First-principles data

crystal	case	functional	remark	result
amorphous SiO2 with 4.1 OH per nm²	MoO2Cl2 adsorbed on a full inhibitor layer of acetic acid (bound by AcOH + OH* → C2H3O2* + H2O; 3.4 per nm²), less one molecule per cell,, 1.45 nm² cell, gas at 10 Pa	transition-state theory on r2SCAN+rVV10	not checked against measurements; one patch of a glass that a learned potential made; the slab has a lower form; with estimated vibrations	log10 of the equilibrium fractional coverage by the intact molecule at 400 °C, ignoring reactions -7.2
non-crystalline TiO₂ with 4.1 surface OH groups per square nanometer	bis(ethylcyclopentadienyl)ruthenium adsorbed on a full inhibitor layer of ethanol (bound by EtOH + OH* → C2H5O* + H2O; 4.1 per nm²), 1.46 nm² cell, gas at 10 Pa	transition-state theory on optB88-vdW//r2SCAN+rVV10	not checked against measurements; one patch of a glass that a learned potential made; with estimated vibrations	log10 of the equilibrium fractional coverage by the intact molecule at 250 °C, ignoring reactions -5.6
non-crystalline Al₂O₃ with 7.2 surface OH groups per square nanometer	tetrakis(tert-butoxo)hafnium adsorbed, 2.22 nm² cell, gas at 10 Pa	transition-state theory on ωB97M-V//r2SCAN+rVV10	not checked against measurements; includes a surface proton's move; one patch of a glass that a learned potential made; the slab has a lower form	log10 of the equilibrium fractional coverage by the intact molecule at 250 °C, ignoring reactions 0.0
Si(100)-2×1:H, with a single H on every dimer atom	acetylacetone (enol) adsorbed, 1.18 nm² cell, gas at 10 Pa	transition-state theory on HSE06-D3(BJ)//r2SCAN+rVV10	not checked against measurements	log10 of the equilibrium fractional coverage by the intact molecule at 250 °C, ignoring reactions -9.5
clean Ru(0001)	tetrakis(tert-butoxo)hafnium adsorbed on a full inhibitor layer of 3-hexyne (bound by hexyne → C6H9* + ½ H2; 3.2 per nm²), 1.57 nm² cell, gas at 10 Pa	transition-state theory on r2SCAN+rVV10	not checked against measurements; with estimated vibrations	log10 of the equilibrium fractional coverage by the intact molecule at 250 °C, ignoring reactions -8.1
clean Cu(111)	tetrakis(dimethylamido)hafnium adsorbed on a full inhibitor layer of ethanethiol (bound by EtSH → C2H5S* + ½ H2; 6.1 per nm²), less one molecule per cell,, 1.48 nm² cell, gas at 10 Pa	transition-state theory on optB88-vdW//r2SCAN+rVV10	not checked against measurements; with estimated vibrations	log10 of the equilibrium fractional coverage by the intact molecule at 250 °C, ignoring reactions -6.9
bare TiN(100)	bis(dimethylamino)dimethylsilane adsorbed, 1.16 nm² cell, gas at 10 Pa	transition-state theory on r2SCAN+rVV10	not checked against measurements	log10 of the equilibrium fractional coverage by the intact molecule at 250 °C, ignoring reactions -3.5
bare W(110)	Mo(C6H6)2 adsorbed on a full inhibitor layer of acetic acid (bound by AcOH → C2H3O2* + ½ H2; 7.4 per nm²), 1.48 nm² cell, gas at 10 Pa	transition-state theory on optB88-vdW//r2SCAN+rVV10	not checked against measurements; a structure isn't fully relaxed; with estimated vibrations	log10 of the equilibrium fractional coverage by the intact molecule at 250 °C, ignoring reactions -8.3
a-Si₃N₄ with 4.3 NH₂/nm² and 4.3 NH/nm²	tricarbonyl(trimethylenemethane)ruthenium adsorbed on a full inhibitor layer of butanoic acid (bound by nPrCOOH + NH2* → C4H7O2* + NH3; 4.3 per nm²), less one molecule per cell,, 1.16 nm² cell, gas at 10 Pa	transition-state theory on ωB97M-V//r2SCAN+rVV10	not checked against measurements; one patch of a glass that a learned potential made; the slab has a lower form; with estimated vibrations	log10 of the equilibrium fractional coverage by the intact molecule at 250 °C, ignoring reactions -8.1
hydroxylated m-ZrO₂(1̄11) slab carrying 4.5 bridging OH per nm²	H2O adsorbed on a full inhibitor layer of butanethiol (bound by BuSH + OH* → C4H9S* + H2O; 3.0 per nm²), 1.33 nm² cell, gas at 10 Pa	transition-state theory on r2SCAN+rVV10	this method missed its lab check on layers' densities and losses	log10 of the equilibrium fractional coverage by the intact molecule at 250 °C, ignoring reactions -3.6
non-crystalline HfO₂ with 6.7 surface OH groups per square nanometer	HfCl4 adsorbed on a full inhibitor layer of butylamine (bound by BuNH2 + OH* → C4H10N* + H2O; 4.2 per nm²), less one molecule per cell,, 1.19 nm² cell, gas at 10 Pa	transition-state theory on ωB97M-V//r2SCAN+rVV10	not checked against measurements; one patch of a glass that a learned potential made; with estimated vibrations	log10 of the equilibrium fractional coverage by the intact molecule at 250 °C, ignoring reactions 0.0
amorphous InGaZnO4 with 6.9 OH per nm²	tricarbonyl(trimethylenemethane)ruthenium adsorbed, 1.16 nm² cell, gas at 10 Pa	transition-state theory on rev-vdW-DF2//r2SCAN+rVV10	not checked against measurements; one patch of a glass that a learned potential made; the slab has a lower form	log10 of the equilibrium fractional coverage by the intact molecule at 250 °C, ignoring reactions -7.2